slab model of the orthorhombic Pca21 Hf0.5Zr0.5O2 (010) surface (free-standing, 6 cation layers), polar axis c, Hf and Zr in alternate planes, at -3% biaxial strain, bare / PBEsol on r2SCAN+rVV10 geometries (remark: not checked against measurements) / γ_surf (mean of both faces, relative to the equally strained crystal) 1.9 J/m^2 / total energy referenced to the zero-strain bulk monoclinic phase (space group P21/c) 618.2 meV per cation / bulk energy difference ΔE (equally strained parent crystal minus unstrained monoclinic P21/c) 125.9 meV per cation / absolute vacuum-level difference between the two surfaces 0.00 eV
a free-standing (111) film of 5 cation layers cut from polar orthorhombic (Pca21) HfO2, polar axis c, at -3% biaxial strain, with 1 × (OH⁻ added on the positive face and H⁺ added on the negative face) per 42 Å² cell / LDA on r2SCAN+rVV10 geometries (remark: not checked against measurements) / γ_surf (mean of both faces, relative to the equally strained crystal and free H2O at 0 K) 1.0 J/m^2 / energy relative to the bulk monoclinic (P21/c) phase without strain and free H2O at 0 K 349.1 meV per cation / bulk energy difference ΔE (equally strained parent crystal minus unstrained monoclinic P21/c) 91.7 meV per cation
a free-standing (111) film of 5 cation layers cut from polar orthorhombic (Pca21) ZrO2, polar axis c, with 1 × (F⁻ added on the positive face and H⁺ added on the negative face) per 46 Å² cell / one-shot HSE06 on r2SCAN+rVV10 orbitals and geometries (remark: not checked against measurements) / γ_surf (mean of both faces, relative to the crystal and free HF at 0 K) 0.8 J/m^2 / ΔE vs. bulk m-phase (P21/c) and free HF at 0 K 295.1 meV per cation / bulk energy difference ΔE, parent phase minus monoclinic (P21/c) phase 62.4 meV per cation / E_ads per charge pair put on the faces of the bare film by taking up HF (negative if favourable) -2.460 eV